Calculated properties

Ru(0001) with a quarter monolayer of atomic oxygen adsorbed at hcp hollows in a (2×2) arrangement, surface Ru atom (bonded to 9 Ru, and to O of the adsorbate; 1.2 Å below the adsorbate-free surface's top heavy atom) beside intact adsorbed SOCl2, surface coverage 0.99 nm⁻² by PBEsol ΔSCF on r²SCAN+rVV10 geometries (remark: at best metastable, as a reacted form is lower) → core-level Ru 3d5/2 binding energy (from the Fermi level, calibrated to one measured line) 279.73 eV, core-level Ru 3d5/2 binding-energy shift (relative to the substrate's own line) -0.26 eV
Ni₂Si (Pnma, orthorhombic), In_Ni, most favorable crystallographically distinct site, rich conditions limited only by the pure elements or spontaneous vacancies, no other intermetallics or compounds included by RPBE on r²SCAN geometries (remark: not checked against measurements) → solution energy (Ni-rich, In from bulk In) 2.96 eV, solution energy (Si-rich, In from bulk In) 2.19 eV
gaseous In(dmae), name: (2-dimethylaminoethoxo)indium by G0W0@ωB97X-D3(BJ)//ωB97X-D3(BJ) (remark: not checked against measurements) → binding energy of occupied level 2 (counted from the highest, with levels of like energy grouped) 8.9 eV, binding energy of occupied level 3 (counted from the highest, with levels of like energy grouped) 9.4 eV, binding energy of occupied level 4 (counted from the highest, with levels of like energy grouped) 10.6 eV, binding energy of occupied level 5 (counted from the highest, with levels of like energy grouped) 12.8 eV, binding energy of occupied level 6 (counted from the highest, with levels of like energy grouped) 13.1 eV, binding energy of occupied level 7 (counted from the highest, with levels of like energy grouped) 13.7 eV
single Zr atom on freestanding 1T-SnS₂ monolayer with one S vacancy in the top S layer by RPBE on r²SCAN+rVV10 geometries (remark: the same calculation in r2SCAN+rVV10 missed its lab check; a lower state that displaces an atom of the sheet isn't counted) → energy relative to an adatom on the pristine sheet (at its deepest site) -2.27 eV